According to r2SCAN+rVV10, Pb2CuO2IBr (Cm) has a m* of holes at 4° from the a-axis of 0.53 m₀, an effective hole mass parallel to b of 1.2 m₀ and a m* of holes at 4° from the normal to (001) of 1.9 m₀.